| crystal | case | method | remark | result |
|---|---|---|---|---|
| clean a-InGaZnO₄ slab | In atom (bonded to 3 N, and to 2 O of the surface) of intact adsorbed In(NMe2)3, 0.86 nm⁻² coverage | r2SCAN on r2SCAN+rVV10 geometries | one small patch, and a learned potential made the glass | Bader charge on In in the ground state 1.71 e; Bader charge of In with the core hole (hole charge included) 2.04 e; number of electrons gained by the adsorbate on core-hole formation from Bader analysis, which overestimates the charge transfer 0.28 |
| an extra In atom in amorphous SiO2 of low density | charge 0, mean over cells' lowest sites | DFT-r2SCAN | the glass is a bond-switching model | Bader charge of In 0.15 e; net spin moment 1 Bohr magnetons |
| pristine bixbyite-type In₂O₃(111) | surface In atom (bonded to 5 O, and to O of the adsorbate; 1.3 Å below the adsorbate-free surface's top heavy atom; one of 2 alike) beside the adsorbed product of the step MoO2Cl2 → MoO2Cl* + Cl*, 0.56 nm⁻² coverage | r2SCAN on r2SCAN+rVV10 geometries | the product may have lower forms | Bader charge on In in the ground state 1.94 e; Bader charge of In with the core hole (hole charge included) 2.39 e |
| clean Si(100)-p(2×2) with buckled dimers | In atom (bonded to Cl, and to 2 Si of the surface) of intact adsorbed InCl3, 0.85 nm⁻² coverage | r2SCAN on r2SCAN+rVV10 geometries | partly dissociated, with a bond stretched by over 18%; at best metastable, as a reacted form is lower | Bader charge on In in the ground state 1.02 e; Bader charge of In with the core hole (hole charge included) 1.11 e; number of electrons gained by the adsorbate on core-hole formation from Bader analysis, which overestimates the charge transfer 0.73 |
| alpha-quartz SiO₂(0001) bearing 9.7 geminal silanol groups per square nanometer | In atom (bonded to 3 C, and to O of the surface) of intact adsorbed InMe3, 0.70 nm⁻² coverage | r2SCAN on r2SCAN+rVV10 geometries | - | Bader charge on In in the ground state 1.26 e; Bader charge of In with the core hole (hole charge included) 1.63 e; number of electrons gained by the adsorbate on core-hole formation from Bader analysis, which overestimates the charge transfer 0.10 |